Simulation summary

DFT (PBEsol) run on Ti2Ta3Nb3C4 [P3m1, No. 156], -1.5% uniaxial strain along [0001], other dimensions held finished: near-Fermi-level density of states (DOS, window half-width ≈ 0.4 eV) = 0.574 states/eV per atom, strain energy per atom = 3.981 meV per atom, uniaxial normal stress (compression negative) = -6.586 GPa
DFT (r2SCAN) run on TaSi5C3Ge3 [P3m1, No. 156] finished: near-Fermi-level density of states (DOS, window half-width ≈ 0.4 eV) = 0.230 states/eV per atom
PBE+D3 run on SbB5N6 [Amm2, No. 38] (remark: doubtful) finished: near-Fermi-level density of states (DOS, window half-width ≈ 0.4 eV) = 0.221 states/eV per atom
DFT (PBEsol) run on PbSi7C5Ge3 [Pm, No. 6] finished: near-Fermi-level density of states (DOS, window half-width ≈ 0.4 eV) = 0.199 states/eV per atom